[HSE06] 4H-SiC (P63mc), Tc atom occupying a Si lattice site (Tc_Si), most stable configuration of each charge state (remark: not checked against measurements): lowest principal elastic dipole moment at charge -1 and E_F = E_v (positive sign: defect expands the lattice) = 8.6 eV, intermediate principal double-force moment of the defect (elastic dipole, positive = expansive), charge -1, Fermi level at the top of the valence band = 8.6 eV, largest principal value of the elastic dipole tensor in charge state -1 with the Fermi level at the VBM (positive for lattice expansion) = 12.4 eV